First-principles data

Zr$_3$Zn$_2$ [P4$_2$/mnm, #136]; PBE; mass density: 6.83 g cm⁻³; E$_{compound}$ − E$_{competing}$ phases: 36 meV/atom; cohesion energy: 4.35 eV atom⁻¹; total density of states (TDOS) at E$_F$: 1.54 per eV per atom; vs measured: density 6.62 g/cm³ (single crystal, X-ray density)
nickel monoboride (NiB) [I4$_1$/amd, #141]; PBE; mass density: 7.12 g cm⁻³; E$_{compound}$ − E$_{competing}$ phases: 18 meV/atom; cohesion energy: 5.73 eV atom⁻¹; total density of states (TDOS) at E$_F$: 0.67 per eV per atom; vs measured: NiB (CrB type, Cmcm): density 7.13 g/cm³
Mg2BeN2 [P21/c]; r2SCAN; mass density: 3.08 g cm⁻³; E$_{compound}$ − E$_{competing}$ phases: 137 meV/atom; cohesion energy: 4.29 eV atom⁻¹
Fe$_3$RuSi$_4$ [Im-3m, #229]; r2SCAN; mass density: 7.31 g cm⁻³; E$_{compound}$ − E$_{competing}$ phases: 73 meV/atom; cohesion energy: 5.17 eV atom⁻¹; total density of states (TDOS) at E$_F$: 0.08 per eV per atom
iron(II) titanate (FeTiO$_3$) [C2, #5]; r2SCAN+U; mass density: 4.77 g cm⁻³; E$_{compound}$ − E$_{competing}$ phases: 45 meV/atom; vs measured: FeTiO3 (ilmenite, R-3): density 4.75 g/cm³
AgBaTeF [P4/nmm, #129]; r2SCAN; mass density: 6.48 g cm⁻³; E$_{compound}$ − E$_{competing}$ phases: -46 meV/atom; cohesion energy: 4.21 eV atom⁻¹
Ti$_2$Bi [I4/mmm, #139], without spin polarization; r2SCAN; mass density: 8.27 g cm⁻³; cohesion energy: 4.08 eV atom⁻¹; total density of states (TDOS) at E$_F$: 1.04 per eV per atom
CaLaFeO4 [I4mm]; r2SCAN; mass density: 5.47 g cm⁻³; E$_{compound}$ − E$_{competing}$ phases: 51 meV/atom; cohesion energy: 6.01 eV atom⁻¹
ferrous pyrophosphate (Fe$_2$P$_2$O$_7$) [P-1, #2]; r2SCAN+U; mass density: 3.85 g cm⁻³
Hf$_2$(CN$_2$)N$_2$ [C2/m, #12]; r2SCAN+rVV10; mass density: 6.92 g cm⁻³; E$_{compound}$ − E$_{competing}$ phases: -18 meV/atom; cohesion energy: 7.08 eV atom⁻¹
Ti$_6$ZnSn [P-6m2, #187]; r2SCAN; mass density: 5.70 g cm⁻³; E$_{compound}$ − E$_{competing}$ phases: 30 meV/atom; cohesion energy: 4.31 eV atom⁻¹; total density of states (TDOS) at E$_F$: 0.44 per eV per atom
Fe$_2$SiSe$_4$ [I-42m, #121]; r2SCAN; mass density: 4.15 g cm⁻³; E$_{compound}$ − E$_{competing}$ phases: 134 meV/atom; cohesion energy: 3.77 eV atom⁻¹
Sr2Lu2S5 [Cm]; r2SCAN+rVV10; mass density: 5.17 g cm⁻³; cohesion energy: 5.56 eV atom⁻¹
zincblende silver fluoride; r2SCAN; mass density: 5.50 g cm⁻³; cohesion energy: 2.88 eV atom⁻¹; vs measured: AgF (Fm-3m): density 7.076 g/cm³ (293 K); AgF (NaCl type, Fm-3m): cohesive energy 135.5 kcal/mol
Li$_3$In$_2$I$_5$ [C2/m, #12]; r2SCAN+rVV10; mass density: 4.46 g cm⁻³; E$_{compound}$ − E$_{competing}$ phases: 31 meV/atom; cohesion energy: 2.74 eV atom⁻¹
lanthanum iodide (LaI$_3$) [P2$_1$/m, #11]; r2SCAN; mass density: 4.91 g cm⁻³; cohesion energy: 3.69 eV atom⁻¹; vs measured: LaI3 (Cmcm): cohesive energy 3.67 eV per atom (heats of formation); LaI3 (orthorhombic, Cmcm): density 5.6 g/cm³ (298 K)